DFT results

Crystal  Space group  Case  Functional  Remark  Result
monoclinic HfO2  P2_1/c, No. 14  N interstitial, Δμi = 0 for all elements, relative to the elemental phases  HSE06 hybrid DFT  a lower state may be missing; not checked against measurements  formation energy with Fermi level in mid gap 4.66 eV; most stable charge with Fermi level in mid gap -1 e; formation energy with Fermi level at valence band top (charge +3) -0.55 eV; formation energy with Fermi level at valence band top (charge +2) 0.41 eV; formation energy with Fermi level at valence band top (charge +1) 2.42 eV; formation energy with Fermi level at valence band top (charge 0) 4.93 eV
In substituting for one Si atom in the outermost atomic layer of Si-terminated CoSi2(111)  -  -  BEEF-vdW on rescaled rev-vdW-DF2 geometries  the same calculation in rev-vdW-DF2 missed its lab check on pure metals; the thin clean slab is slightly more stable with its upper planes slid  substitution energy (In taken from gaseous InH3 minus 3/2 H2, Si returned to solid Si) -1.76 eV; segregation energy (from the like site 6.1 Å deep, negative if this site is favored) -1.83 eV
one Pt atom filling a single Ti vacancy 1.0 Å beneath the Si-terminated (111) facet of TiSi2 (C54)  -  crystal axes a, b, c in order of increasing length  RPBE on rescaled rev-vdW-DF2 geometries  the same calculation in rev-vdW-DF2 missed its lab check on pure metals; the clean surface is partly reconstructed  substitution energy (Pt taken from solid Pt, Ti returned to solid Ti) 0.14 eV; segregation energy (from the like site 4.7 Å deep, negative if this site is favored) -1.20 eV
w-AlN  -  Ni substitutional on Al, defect conc. 1E20/cm³, zero charge, 3 unpaired e⁻, directional avg.  HSE06 (partly with r2SCAN force constants) + T-matrix and Boltzmann transport  the same calculation in r2SCAN missed its lab check; leaves out scattering by the defect's spin or reorientation  reduction of the lattice thermal conductivity at 300 K 45 %; added thermal resistivity at 300 K 2.4 m K/kW